α-quartz SiO2(0001) with 9.7 geminal silanols per nm², then modified (added HCl: 4.2 per nm²), recoil ejection of H2O from the surface, kick along the outward normal to the group H2O as a whole, which has 1 O-Si bond to the surface and whose O lies 3.30 Å below the highest atom, 1.44 nm² cell at 0 K / HSE06 on r²SCAN geometries (remark: not checked against measurements) / frozen-atom removal energy (to take neutral H2O far away with every atom frozen) 4.42 eV
F/Al(111) at a coverage of 7.3 atoms/nm², recoil ejection of AlF from the surface, kick along the outward normal to the group AlF as a whole with ligands that it shared with its neighbours, which has 7 Al-Al and 1 F-Al bonds to the surface and whose Al lies 4.69 Å below the highest atom, 0.83 nm² cell at 0 K / RPBE on r²SCAN geometries (remark: the same calculation in r2SCAN missed its lab check on differences between elements' cohesive energies) / frozen-atom removal energy (to take neutral AlF far away with every atom frozen) 3.09 eV